{"formula": "AgCuSb", "sg": "P4/nmm", "xc": "WC", "remark": "doubtful: it includes the strain energy of another functional's geometry", "E_f [eV/atom]": 0.05}
{"formula": "Sr3Au2Sn", "sg": "P4/mmm", "xc": "PBEsol", "E_f [eV/atom]": -0.68}
{"formula": "TaIr", "sg": "Pmma", "xc": "HSE06", "remark": "doubtful: it includes the strain energy of another functional's geometry", "E_f [eV/atom]": -0.71}
{"formula": "MgZnSe2", "sg": "Pmn21", "xc": "vdW-DF-cx", "E_f [eV/atom]": -0.95}
{"formula": "TaNb5W4Mo2", "sg": "I4mm", "xc": "PBEsol", "E_f [eV/atom]": -0.09}
{"formula": "Ti2PdSi2", "sg": "P4/mbm", "xc": "LDA", "E_f [eV/atom]": -0.87}
{"formula": "Bi2VSbO8", "sg": "I-4", "xc": "TPSS", "remark": "doubtful: it includes the strain energy of another functional's geometry", "E_f [eV/atom]": -1.62}
{"formula": "CdMg2Zn2O5", "sg": "C2", "xc": "LDA", "remark": "doubtful: it includes the strain energy of another functional's geometry", "E_f [eV/atom]": -2.06}